First-principles data

Calculations on orthorhombic BaRhSn$_4$ in No. 63 with DFT (r2SCAN) yield a Fermi-level DOS including spin-orbit effects of 0.42 per eV per atom. Calculations on orthorhombic LaY$_2$Bi$_3$ in No. 71 with r2SCAN+rVV10 yield a Fermi-level DOS including spin-orbit effects of 0.15 per eV per atom. Calculations on hexagonal TiCuSn in No. 194 with DFT (r2SCAN) yield a Fermi-level DOS including spin-orbit effects of 0.36 per eV per atom. Calculations on monoclinic CuAu$_6$Zn$_3$ in No. 11 with DFT (r2SCAN) yield a Fermi-level DOS including spin-orbit effects of 0.25 per eV per atom. With DFT (r2SCAN), we obtain for Ba3PuNb2O9 in P-3m1 a Fermi-level DOS including spin-orbit effects of 0.23 per eV per atom. Calculations on rhombohedral CaY$_2$MgAu$_4$ in No. 166 with DFT (r2SCAN) yield a Fermi-level DOS including spin-orbit effects of 0.49 per eV per atom. Calculations on NiAgSn2 in P-3m1 with DFT (r2SCAN) yield a Fermi-level DOS including spin-orbit effects of 0.38 per eV per atom. Calculations on Ca2Au3Ge in Pmm2 with DFT (r2SCAN) yield a Fermi-level DOS including spin-orbit effects of 0.34 per eV per atom.